compound & symmetry & system & method & remark & result \\
\hline
Al2 Ge1 Ni2 Ta1 & I4/mmm & - & HISS+SOC & - & calculated band gap 0.00 eV \\
Cd1 Mg1 Se2 & Amm2 & - & DFT-HSE06 & - & onset of strong absorption (10 per μm) 3.692 eV; reflectance at 589 nm 15.75 %; refractive index at 589 nm 2.316; extinction coefficient at 589 nm 0.000; refractive index at 193 nm 2.473; extinction coefficient at 193 nm 1.496 \\
Ag2 Mn1 S1 Se3 Si1 & Cm & - & DFT-PBEsol & - & mean distance from the Mn site to its 4 nearest neighbours 2.487 Å \\
magnesium telluride (MgTe) & P4_2/mnm & [100] axis strained by +1%, remaining dimensions unchanged & DFT-PBEsol & - & onset of strong absorption (10 per μm) 3.297 eV; reflectance at 589 nm 21.09 %; refractive index at 589 nm 2.698; extinction coefficient at 589 nm 0.000; refractive index at 193 nm 1.391; extinction coefficient at 193 nm 2.328 \\
AuSnBi & I4mm & - & rVV10 & doubtful & mean Fermi velocity 8.479 10⁵ m/s \\
Rb2MgF2I2 & I4/mmm & - & DFT-r2SCAN & - & elastic constant C13 7.74 GPa; elastic constant C33 24.01 GPa; elastic constant C44 8.60 GPa; Poisson's ratio (Hill average) 0.297 \\
Hf3 Pt1 Se8 & P1 & Cm ordered phase & r2SCAN0 & doubtful: it includes the strain energy of another functional's geometry & energy relative to the C2/m order -0.192 meV/atom \\
nitrogen (N) & R-3c & at a pressure of 1 GPa & HSE06+D3 & doubtful: two programs disagree under rev-vdW-DF2 & lattice constant c 12.34 Å \\
dichromium boride (Cr2B) & Fddd & +2.4% (001) biaxial strain & DFT-r2SCAN & - & density of states within about 0.4 eV of the Fermi level 0.780 states/eV per atom; energy relative to the unstrained cell 21.34 meV/atom; mean in-plane stress, positive in tension 14.72 GPa \\
Nb3 O6 Sn1 & P6_322 & - & DFT-PBEsol & - & volume 13.9 Å³ per atom \\
Pb4SSe2Te & F222 & - & DFT-r2SCAN & - & median energy of the optical transitions 2.726 eV \\
Lu1 Ni1 Pt2 & P4/mmm & - & DFT-r2SCAN & - & net moment 0.13 μB per atom \\